Ge2SeTe, sheet, +6% biaxial strain in its plane / r2SCAN+rVV10 / strain energy Es 45.27 meV per atom / average in-plane stress σ2D (+ tensile, − compressive) 4.673 N/m